CoSi2(111) (bare, Si-Co-Si termination), surface Si atom (bonded to 3 Co and Si, and to N of the adsorbate; level with the adsorbate-free surface's top heavy atom) beside intact adsorbed Sn(NMe2)4, at a coverage of 0.91/nm² by r²SCAN+rVV10 (remark: partly dissociated, with a bond stretched by over 18%; at best metastable, as a reacted form is lower) → shortest Si-Co bond distance 2.28 angstrom, longest Si–Co bond 2.32 angstrom, length of the Si–Si bond 2.49 angstrom, silicon–nitrogen bond distance to the adsorbate 1.94 angstrom